cubic Cd4Te3Se in P-43m, #215 | DFT-PBE | average volume per atom: 35 A^3/atom
monoclinic In2AsP in Cm, #8 | GFN1-xTB (tight binding) | average volume per atom: 27 A^3/atom